{"formula": "BaNiCu₂", "sg": "R3m", "xc": "PET-OMat-S (machine-learned potential)", "atomic volume [Å³ per atom]": 21.0}
{"formula": "Cd3Zn2Se2Te3", "sg": "R3m", "xc": "DFT-PBEsol", "softest optical mode frequency at q = 0 (negative if unstable) [cm^-1]": 23.70}